We ran r2SCAN meta-GGA on an O atom (bonded to 1 In, 1 Ga and 2 Zn at 1.93 to 2.24 Å) in amorphous-phase InGaZnO4 (defect-free, melt-quenched sample 6) (remark: such values missed their lab check; a learned potential made the glass) and found that its ¹⁷O quadrupole coupling C_Q (eQV_zz/h) is -0.96 MHz and its electric-field-gradient (EFG) asymmetry η is 0.75.